At the TASK level, Al2PAs [I-42d] (remark: doubtful) shows an electron band mass of 0.31 m₀. According to hybrid DFT (HSE06), ZnBeS2 [Pmn2_1] has a computed minimum vertical band gap of 3.912 eV. According to HSE03, RuMgGe2O6 [C2/m] (lattice fixed to that of MgRuPb2O6) has a computed bandgap of 0.00 eV. According to PET-OMat-S (machine-learned potential), AlNiTa [Imma] (remark: without LO-TO splitting) has a highest optical phonon frequency at Γ of 508 cm-1. According to DFT (PBEsol), BiZn3Ca3As2H3 [R3] (lattice fixed to that of Ca3Zn3BiSb2H3) has a lowest zone-center optical phonon frequency (negative if imaginary) of 60.41 cm-1. According to DFT (r2SCAN), Lu4C3 [I-43d] has an E_form of -0.56 eV atom⁻¹. At the WC level, B4P2AsSb [P3m1] shows a mean atomic volume of 13.9 A^3/atom. At the DFT (PBEsol) level, Zn2RuLa3 [P4/mmm] shows a lowest zone-center optical phonon frequency (negative if imaginary) of 42.83 cm-1.